compound	space group	system	theory	remark	result
isolated Na atom on free-standing monolayer 1H-MoS2 stretched biaxially by 4%, with two closest-spaced S vacancies on opposite faces	-	-	RPBE on r²SCAN+rVV10 geometries	the same calculation in r2SCAN+rVV10 missed its lab check	binding energy (at its deepest site, against the free atom, positive if bound) 2.12 eV; energy relative to an adatom on the pristine sheet (at its deepest site) -0.64 eV
one Br atom on free-standing graphene with a four-atom hole (one C and its three neighbours)	-	-	RPBE-D3(0) on r²SCAN+rVV10 geometries	barely checked against measurements	binding energy (at its deepest site, against the free atom, positive if bound) 1.14 eV; energy relative to ½ Br2 (at its deepest site) -0.03 eV; energy relative to an adatom on the pristine sheet (at its deepest site) -0.34 eV
single Pb atom on free-standing monolayer 1H-MoTe2 with a single Mo vacancy	-	-	HSE06+rVV10 on r²SCAN+rVV10 geometries	the same calculation in r2SCAN+rVV10 missed its lab check	binding energy (at its deepest site, against the free atom, positive if bound) 3.84 eV; energy relative to the free atom (at the transition state for passing through) -2.13 eV; energy relative to an adatom on the pristine sheet (at its deepest site) -2.65 eV; energy relative to an adatom on the pristine sheet (at the transition state for passing through) -0.94 eV
Ru	P6_3/mmc	B_i-H_i defect pair, 96-site supercell, 5.15 Å apart, sharing no host neighbours, B beside 6 Ru, H beside 6 Ru	PBEsol on rescaled r²SCAN geometries	not checked against measurements	binding energy (positive if they attract) -0.007 eV
single Cd atom on free-standing monolayer 1H-MoTe2 with a single Mo vacancy	-	-	HSE06+rVV10 on r²SCAN+rVV10 geometries	the same calculation in r2SCAN+rVV10 missed its lab check	binding energy (at its deepest site, against the free atom, positive if bound) 2.02 eV; energy relative to the free atom (at the transition state for passing through) -0.19 eV; energy relative to an adatom on the pristine sheet (at its deepest site) -1.74 eV; energy relative to an adatom on the pristine sheet (at the transition state for passing through) 0.09 eV
CuAl2	I4/mcm	interstitial N paired with Ti substituting for Al, θ phase structure, 96-site supercell, 3.99 Å apart, sharing no host neighbours, N beside 4 Al	DFT (r2SCAN)	not checked against measurements	binding energy (positive if they attract) -0.291 eV
Sn (single atom) / free-standing pristine 1L 1T-PtS2	-	-	rev-vdW-DF2 on r²SCAN+rVV10 geometries	the same calculation in r2SCAN+rVV10 missed its lab check; may not be converged; at its deepest site the atom has taken the place of one Pt, which it pushed off	binding energy (at its deepest site, against the free atom, positive if bound) 2.08 eV
Cu	Fm-3m	interstitial B paired with Ag substituting for Cu, 108-site supercell, 2.93 Å apart, sharing 3 host neighbours, B beside 6 Cu	PBEsol on rescaled r²SCAN geometries	not checked against measurements; the lone B has another site of nearly the same energy	binding energy (positive if they attract) 0.100 eV
Zr adatom on a free-standing 1H-WS2 monolayer with two neighbouring V_S2 column vacancies, top and bottom S missing in each	-	-	RPBE on r²SCAN+rVV10 geometries	the same calculation in r2SCAN+rVV10 missed its lab check; a lower state that displaces an atom of the sheet isn't counted	binding energy (at its deepest site, against the free atom, positive if bound) 5.67 eV; energy relative to an adatom on the pristine sheet (at its deepest site) -3.92 eV
one H guest atom on free-standing monolayer 1H-MoS2 with a top-and-bottom pair of V_S (closest possible)	-	-	rev-vdW-DF2 on r²SCAN+rVV10 geometries	barely checked against measurements	binding energy (at its deepest site, against the free atom, positive if bound) 2.75 eV; energy relative to ½ H2 (at its deepest site) -0.33 eV; energy relative to an adatom on the pristine sheet (at its deepest site) -1.97 eV
one C atom on free-standing graphene with a divacancy rebuilt as three pentagons and three heptagons	-	-	HSE06-D3(BJ) on r²SCAN+rVV10 geometries	barely checked against measurements	binding energy (at its deepest site, against the free atom, positive if bound) 4.56 eV; energy relative to an adatom on the pristine sheet (at its deepest site) -3.60 eV
Mo	Im-3m	Ti-P pair (Ti on Mo's site and P on Mo's site), 108-site supercell, 2.73 Å apart, on lattice sites 2.73 Å apart, sharing no host neighbours	DFT (r2SCAN)	this method missed its lab check on indium's pairs in Cu and Ag	binding energy (positive if they attract) -0.108 eV
1T-PtS2 monolayer, free-standing, with one top-side S point vacancy and one Sr atom	-	-	r²SCAN+rVV10	this method missed its lab check	binding energy (at its deepest site, against the free atom, positive if bound) 4.64 eV; energy relative to the free atom (at the transition state for passing through) -1.55 eV; energy relative to bulk Sr (at its deepest site) -2.66 eV; energy relative to bulk Sr (at the transition state for passing through) 0.43 eV; energy relative to an adatom on the pristine sheet (at its deepest site) -1.60 eV; energy relative to an adatom on the pristine sheet (at the transition state for passing through) 1.49 eV
one Cd adatom on unsupported graphene with a divacancy whose 4 edge carbons are replaced in alternation by N and O	-	-	rev-vdW-DF2 on r²SCAN+rVV10 geometries	the same calculation in r2SCAN+rVV10 missed its lab check; may not be converged	binding energy (at its deepest site, against the free atom, positive if bound) -0.30 eV; energy relative to the free atom (at the transition state for passing through) 1.63 eV; energy relative to an adatom on the pristine sheet (at its deepest site) 0.44 eV; energy relative to an adatom on the pristine sheet (at the transition state for passing through) 1.77 eV
one Cs atom on substrate-free monolayer 1H-WS2 with a W-centred vacancy complex that includes all six S neighbours, three from each face	-	-	rev-vdW-DF2 on r²SCAN+rVV10 geometries	the same calculation in r2SCAN+rVV10 missed its lab check; the empty opening is metastable	binding energy (at its deepest site, against the free atom, positive if bound) 3.57 eV; energy relative to the free atom (at the transition state for passing through) -1.90 eV; energy relative to an adatom on the pristine sheet (at its deepest site) -2.19 eV; energy relative to an adatom on the pristine sheet (at the transition state for passing through) -0.52 eV
one Br atom on suspended monolayer h-BN containing a six-atom single-ring pore edged by 6 atoms, each terminated with one H	-	-	rev-vdW-DF2 on r²SCAN+rVV10 geometries	barely checked against measurements	binding energy (at its deepest site, against the free atom, positive if bound) 0.69 eV; energy relative to ½ Br2 (at its deepest site) 0.55 eV; energy relative to an adatom on the pristine sheet (at its deepest site) -0.10 eV